First-principles data

| Formula | Case | Theory | Remark | E_TS relative to the separated reactants [eV] | Surface reaction barrier starting from the adsorbed state [eV] | Adsorbed-product state energy with respect to the isolated reactants [eV] | Overall reaction energy, separated reactants to separated products [eV] |
|---|---|---|---|---|---|---|---|
| a-HfO2 (6.7 OH/nm²) | reaction O-[C3H9Si]* + ZrCl4 → O-ZrCl3* + [C3H9Si]Cl at a full inhibitor layer of (dimethylamino)trimethylsilane (bound by SiMe3(NMe2) + H* → SiC3H9* + C2H7N; 2.5 per nm²), less one molecule per cell,, cell footprint 1.19 nm² | ωB97M-V//r2SCAN+rVV10 | not checked against measurements; one patch of a glass that a learned potential made | -0.15 | 2.29 | -1.17 | -0.63 |